Pt2STe, 2D sheet, uniaxially strained by +1% along a shortest lattice vector
functional: WC
density of states within about 0.2 eV of the Fermi level: 0.558 states/eV per atom